DFT results

decomposition of Mo(CH3NCH2)* to Mo* + CH3NCH2* on Si-terminated Mo3Si(110) pre-dosed with 17.7 Si per nm² (A = 1.35 nm²) was studied in harmonic transition-state theory on r2SCAN+rVV10//rev-vdW-DF2 (remark: the same calculation in rev-vdW-DF2 missed its lab check on clean surfaces' barriers; the surface itself rearranges; the barrier may be too high, as the path starts above the reactants' lowest state; the search may have missed a lower arrangement of the layer; only an estimate, as no saddle converged), where its lg(k_fwd/s⁻¹) at 200 °C equals -3.2, its lg(k_fwd/s⁻¹) at 300 °C equals -0.2 and its lg(k_fwd/s⁻¹) at 400 °C equals 1.9. the reaction Al(CH3)2Cl* → Al(CH3)Cl* + CH3* on Al-terminated RuAl(100) precovered with 2.5 Me-amd per nm² (1.61 nm² cell, Me-amd: N,N'-dimethylacetamidinate) was studied in rev-vdW-DF2 (remark: this method missed its lab check on clean surfaces' barriers; the layer rearranges into a higher form than its reference, and a lower one may exist; the clean surface's cell may differ in width), where its ETS(covered) − ETS(clean), both relative to the gas phase equals 0.36 eV. Within r²SCAN, an In atom (with a share of the trapped electrons; neighbours O at 2.14, 2.24, 2.24, 2.32 and 2.35 Å; nearest metal In at 2.93 Å; 2.67 Å from the defect) at interstitial H (charge -1; as a hydroxyl; nearest metals In at 2.5 Å, In at 2.7 Å, In at 2.8 Å, Ga at 2.8 Å and Ga at 2.9 Å) in amorphous 10:1:1 indium-gallium-zinc oxide (remark: not checked against measurements; a learned potential made the glass; it may ionize in a larger cell; metals trap two of the electrons, and in HSE06 such forms are almost never as stable as charge +1; without the cell's charged background, about 0.2 eV higher per unit of positive charge; with the core hole its sign may differ) is found to have an initial-state ΔBE(In 1s) vs. the In mean in the defect-free film of 0.23 eV and a defect-induced initial-state shift in the In 1s binding energy of the same atom of -0.12 eV. A Zr(Al)-V(Al) pair in wurtzite AlN (space group P6_3mc) (charge 0, spin 1, about Cs symmetry, nucleus: Zr with 5 N at 1.95 to 2.57 Å, part of the defect, 4.27 Å from the atom with the most spin) was studied in PBEsol on HSE06 geometries, where its net spin within the atom's Voronoi cell equals 0.011 electrons.